At the one-shot HSE06 on r²SCAN+rVV10 orbitals and geometries level, a slab model of the tetragonal ZrO2 (001) surface (P42/nmc, free-standing, 6 cation layers) (indexed with a = 3.6 Å, b = 3.6 Å, c = 5.2 Å, coverage of 1 NH3 per 26 Å² on each surface) (remark: not checked against measurements; the film left that phase as it relaxed, and what it became depends on the search) shows a slab energy in excess of the bulk crystal and free NH3 at 0 K, divided by the total area of both surfaces of 0.479 J m⁻² and a formation energy relative to monoclinic P21/c bulk and gas-phase NH3 at 0 K of 225.4 meV per cation. According to r²SCAN on r²SCAN+rVV10 geometries, a free-standing (0001) film of 6 cation layers cut from wurtzite (P63mc) GaN (2×2 cell, with 4 × (OH⁻ added on the positive face and H⁺ added on the negative face) per 35 Å² cell) (remark: not checked against measurements; the relaxation didn't fully converge; unsure, as the film's gap is nearly or fully closed in r2SCAN+rVV10; includes the effect of the field from its faces' net charge) has a slab energy in excess of the bulk crystal and free H2O at 0 K, divided by the total area of both surfaces of 0.123 J m⁻², an energy relative to bulk wurtzite (P63mc) and isolated H2O at 0 K of 22.4 meV per cation and a total-energy change per pair of compensating surface charges, relative to the bare film, with H2O consumed (negative if favored) of -3.480 eV.